## rhombohedral Al₄C₃ (#166), under biaxial strain of +0.8% in the (0001) plane
PBE+D3 results
mean electron effective mass: 0.34 electron masses

## zinc-blende CdS (F-43m), -0.75% biaxial strain in the (110) plane
PBE results
mean electron effective mass: 0.13 electron masses
measured: unstrained CdS (phase not stated): electron mass = 0.21 m_e (weighted average over directions)

## Zn₄SnSiO₈ (#82), with the lattice vectors of Zn₄GeSiO₈
PBEsol results
mean electron effective mass: 0.26 electron masses

## InAlPAs (#25)
PBEsol results
mean electron effective mass: 0.10 electron masses

## rutile TiO₂
PW91 results
remark: doubtful
mean electron effective mass: 0.84 electron masses
measured: TiO2 (anatase, I41/amd): electron mass = 1 m_e (single crystal)

## Pb2ZrTiO6 (Pmm2), -1.5% biaxial strain in the (100) plane
LDA results
mean electron effective mass: 0.30 electron masses

## YSc₂GaN₄ (#166)
TPSS results
mean electron effective mass: 0.31 electron masses

## orthorhombic ZnSiN₂, uniaxial [001] strain of -2%
LDA results
mean electron effective mass: 0.37 electron masses

## SiSb₂O₇ (#176)
PBE results
mean electron effective mass: 0.44 electron masses

## Ba₂TiSnO₆ (#123), uniaxial [110] strain of +3%
PBEsol results
remark: doubtful
mean electron effective mass: 0.67 electron masses

## TaNb₂AsO₁₀ (#38)
r2SCAN results
remark: doubtful
mean electron effective mass: 3.03 electron masses

## MgCdZn2O4 (P3m1), +1.5% biaxial strain in the (0001) plane
mBJ results
mean electron effective mass: 0.42 electron masses

## In₃ScO₆ (#146)
RPBE results
mean electron effective mass: 0.27 electron masses

## B6N5P (Cm), +1% biaxial strain in the (010) plane
r2SCAN results
mean electron effective mass: 0.45 electron masses

## Sc₂PbSe₄ (#62)
PBE results
mean electron effective mass: 0.60 electron masses

## BiSbS₃, two-dimensional crystal
PBE results
mean electron effective mass: 0.15 electron masses

## Ga₆AlP₃As₄ (#160), uniaxial [112̄0] strain of -3%
AM05 results
remark: doubtful
mean electron effective mass: 0.19 electron masses

## LaY₃O₆ (#146), under biaxial strain of +1.2% in the (0001) plane
PBE results
mean electron effective mass: 0.56 electron masses

## Sc₂AlGaO₆ (#148), pressurized to 15 GPa
rev-vdW-DF2 results
mean electron effective mass: 2.24 electron masses

## BaCaF₄ (#166)
PBE+D3 results
mean electron effective mass: 0.51 electron masses

## PbSi₂N₄ (#9)
PBE results
mean electron effective mass: 0.24 electron masses

## W₃MoSe₈ (#25)
PBE results
remark: doubtful
mean electron effective mass: 0.77 electron masses

## Ga₂InBN₄ (#6)
PBEsol results
mean electron effective mass: 0.19 electron masses

## PbZrO₂Se (#123), pressurized to 5 GPa
r2SCAN results
mean electron effective mass: 0.15 electron masses

## SrPbF₄ (#129), with the lattice vectors of BaPbF₄
LAK results
mean electron effective mass: 0.68 electron masses

## 4H-SiC, under biaxial strain of -1% in the (101̄0) plane
PBE results
mean electron effective mass: 0.35 electron masses
measured: unstrained SiC (4H, P63mc): electron mass = 0.4 m_e (per valley with 3 valleys, used for Richardson constant on (0001))

## HfTi2VO8 (Pm)
BLYP results
remark: doubtful: the gap is so narrow that the bands may be inverted
mean electron effective mass: 1.45 electron masses

## Sr₂PdTeO₆ (#87)
WC results
mean electron effective mass: 1.48 electron masses

## ZrTiCl₈ (#3), under biaxial strain of +1% in the (001) plane
PBE+D3(BJ) results
remark: doubtful
mean electron effective mass: 5.79 electron masses

## WSTe (#8), -2.4% [100] uniaxial strain, lateral dimensions fixed
LDA results
remark: doubtful
mean electron effective mass: 0.52 electron masses

## Hg₂ZnTe₃ (#5), under biaxial strain of +2% in the (001) plane
LDA results
remark: doubtful
mean electron effective mass: 0.40 electron masses

## HfSiC₂ (#156)
PBEsol results
mean electron effective mass: 0.57 electron masses